Co₅As (Cmmm, #65)
functional: LDA
DOS within ~0.2 eV of E_F: 1.148 states/eV per atom
spin polarization P close to the Fermi level: -19.89 %
max. atomic spin moment m_s: 1.302 Bohr magnetons